{"compound": "Mo(NtBu)2(NMe2)2 adsorbed on Si0.5Ge0.5(100)-(2×1), with one H on each dimer atom", "system": "coverage 0.41 per nm², intact", "method": "r2SCAN+rVV10", "remark": "one random arrangement of the alloy", "net Bader charge of the adsorbate [e]": -0.02, "adsorbate-induced shift of the vacuum level [eV]": -0.10}
{"compound": "polar orthorhombic (Pca21) Hf0.5Zr0.5O2 with Ge on 6.25% of the cation sites", "system": "(001) film at 0% biaxial strain, one quasi-random Hf15Zr15Ge2O64 cell", "method": "PBEsol", "remark": "not checked against measurements", "a-axis length [angstrom]": 5.267, "b-axis lattice parameter [angstrom]": 5.014, "cell length c [angstrom]": 5.045}
{"compound": "Si3H8 adsorbed on the Si-terminated HfSi(210) surface (b < c < a)", "method": "rev-vdW-DF2", "remark": "this method missed its lab check; an adsorbate has partly split", "adsorption energy E_ads (negative = bound) [eV]": -2.54, "reaction energy of formation from gaseous SiH4 and gaseous H2 [eV]": -2.38}
{"compound": "*SiHF → *SiH + *F over Ir(211)", "method": "rev-vdW-DF2", "remark": "this method missed its lab check", "transition-state energy relative to the adsorbed reactant [eV]": 1.03}
{"compound": "reaction Al(CH3CH(CH2)CH3)2* → Al(CH3CH(CH2)CH3)* + CH3CH(CH2)CH3* on Al-terminated Al3Ta(110)", "method": "harmonic transition-state theory on rev-vdW-DF2", "remark": "this method missed its lab check on barriers; only an estimate, as no saddle converged", "log10 of the forward rate constant in s⁻¹ at 200 °C": 9.9, "log10 of the forward rate constant in s⁻¹ at 300 °C": 10.4, "log10 of the forward rate constant in s⁻¹ at 400 °C": 10.7, "common logarithm of the rate constant of the back reaction in s⁻¹ per site, at 300 °C and unit coverages": 12.1}
{"compound": "a-InGaZnO4 at a low density of 5.53 g/cm³", "system": "hydroxyl's O at interstitial H (charge +1)", "method": "r2SCAN", "remark": "such values missed their lab check; a learned potential made the glass; some sites aren't minima in HSE06; some sites include a lasting rearrangement of the glass", "32-site mean of the magnitude of C_Q = eQV_zz/h for O-17 [MHz]": 5.93, "32-site minimum of the magnitude of C_Q = eQV_zz/h for O-17 [MHz]": 3.21, "maximum absolute nuclear quadrupole coupling constant C_Q of oxygen-17 among 32 sites [MHz]": 7.44, "1σ dispersion in the magnitude of C_Q (e²qQ/h) for ¹⁷O over 32 sites [MHz]": 0.97, "site-averaged magnitude of C_Q for ¹⁷O coordinated to 1 Ga and 2 Zn (5 sites) [MHz]": 6.05, "size of the quadrupole coupling C_Q of ¹⁷O (mean over the 4 sites where it's bonded to 2 In) [MHz]": 6.27}
{"compound": "a-Si3N4 surface at coverages of 4.3 nm⁻² for NH2 and 4.3 nm⁻² for NH", "system": "Hf atom (bonded to 4 Br, and to 2 N of the surface) of intact adsorbed HfBr4, coverage 0.86 per nm²", "method": "r2SCAN on r2SCAN+rVV10 geometries", "remark": "one small patch, and a learned potential made the glass; the surface is metastable, as it has a lower form; at best metastable, as a reacted form is lower; less sure, as electrons probably drifted into a level that the hole pulls down", "final-state Bader charge of Hf, including the core-hole charge [e]": 2.20, "core-hole-induced increase in the adsorbate's Bader electron count (overestimates CT)": 0.34}
{"compound": "4H-SiC", "space_group": "P63mc", "system": "interstitial O, 4H polytype, neutral, 1e20 defects/cm³", "method": "r2SCAN + T-matrix and Boltzmann transport", "remark": "this method missed its lab check; rough, as an atom is too loosely held to be harmonic; its structure depends on the supercell's size", "mean phonon-defect scattering rate τ⁻¹ at 2 THz from the force-constant perturbation VK alone [ns⁻¹]": 0.049, "mean phonon-defect scattering rate τ⁻¹ at 3 THz from the force-constant perturbation VK alone [ns⁻¹]": 0.33, "mean phonon-defect scattering rate τ⁻¹ at 4 THz from the force-constant perturbation VK alone [ns⁻¹]": 1.8, "mean phonon-defect scattering rate τ⁻¹ at 6 THz from the force-constant perturbation VK alone [ns⁻¹]": 110, "mean phonon-defect scattering rate τ⁻¹ at 8 THz from the force-constant perturbation VK alone [ns⁻¹]": 96, "mean phonon-defect scattering rate τ⁻¹ at 12 THz from the force-constant perturbation VK alone [ns⁻¹]": 59}
{"compound": "epsilon-NiIn", "space_group": "P6/mmm", "system": "r2SCAN structure", "method": "r2SCAN", "ballistic-limit conductance per cross-sectional area, current crossing the (0001) plane [×10¹⁵ S/m²]": 0.915, "ballistic-limit conductance per cross-sectional area, current crossing the (10-10) plane [×10¹⁵ S/m²]": 0.324, "ballistic-limit conductance per cross-sectional area, current crossing the (11-20) plane [×10¹⁵ S/m²]": 0.326, "ballistic-limit conductance per cross-sectional area, current crossing the (10-11) plane [×10¹⁵ S/m²]": 0.709}
{"compound": "Al2Sr3Si2", "space_group": "Immm, no. 71", "system": "r2SCAN structure, axes a < b < c", "method": "PBEsol", "resistivity–mean free path product for transport along a, constant-λ approximation [×10⁻¹⁶ Ω m²]": 22.4, "b-axis ρ₀λ figure of merit in the constant-mean-free-path approximation [×10⁻¹⁶ Ω m²]": 37.3, "product of bulk resistivity and electron mean free path for current along c, with constant mean free path [×10⁻¹⁶ Ω m²]": 290, "ρλ (constant λ, from direction-averaged σ) [×10⁻¹⁶ Ω m²]": 40.0}
{"compound": "α-cristobalite SiO2(101) with 4.9 F per nm²", "system": "etch step (*O)3SiF + ClF3(g) → (*O)2SiF2 + *OClF2 (ClF3 breaking the Si-O back bond), 1.63 nm² cell", "method": "HSE06-D3(BJ)//r2SCAN+rVV10 with a ωB97M-V cluster correction", "remark": "not checked against measurements; other bonds change too", "E(product) − E(separated reactants) [eV]": 0.46}
{"compound": "gas-phase reaction WCl5 + HF → WFCl4 + HCl", "method": "PBE0-D3(BJ)", "remark": "not checked against measurements; spin-orbit coupling is treated only roughly; the barrier from the reactants' complex may be much higher", "ΔH^‡ at 298 K for one step, referenced to isolated reactants [kJ mol⁻¹]": 12.7, "activation entropy at 298 K and 1 bar for a single step, relative to separated reactants [J/(mol K)]": -141}